Computed values

Na<sub>5</sub>Li<sub>3</sub>S<sub>4</sub> [#6] by HSE06 hybrid DFT → calculated band gap 3.65 eV
MoRu<sub>2</sub>Cu [#139] by DFT (PBEsol) → resistivity times mean free path, ρλ (mean over directions) 6.486 10⁻¹⁶ Ω m², resistivity times mean free path, ρλ (in the basal plane) 6.782 10⁻¹⁶ Ω m², resistivity times mean free path, ρλ (along c) 5.966 10⁻¹⁶ Ω m², Poisson's ratio (Hill average) 0.345, longitudinal speed of sound in a polycrystal 6.051 km/s, transverse speed of sound in a polycrystal 2.941 km/s
SrPdAl<sub>3</sub> [#107] by r2SCAN-L → density of states within about 0.2 eV of the Fermi level 0.434 states/eV per atom
HfRhPtGa [#119] by PET-OMat-S (machine-learned potential) → elastic constant C44 62.60 GPa, Poisson's ratio (Hill average) 0.406